{"formula": "Ni at the (11-23)[1-100] symmetric tilt grain boundary in hcp Ru", "case": "one solute atom per 0.83 nm²", "xc": "PBEsol", "remark": "the same calculation in r2SCAN missed its lab check", "solute segregation energy to the lowest-energy site from a substitutional site in bulk Ru (negative if bound) [eV]": -0.41}